{"compound": "InReZr2", "space_group": "#123", "method": "r²SCAN", "total magnetic moment per atom [μB/atom]": 0.00}
{"compound": "F6H3N", "space_group": "#4", "method": "r²SCAN+D4", "total magnetic moment per atom [μB/atom]": 0.00}
{"compound": "Na2Pb2Te3", "space_group": "#166", "method": "r²SCAN", "total magnetic moment per atom [μB/atom]": 0.00}
{"compound": "CoGa6Ni4", "space_group": "#123", "method": "r²SCAN", "total magnetic moment per atom [μB/atom]": 0.00}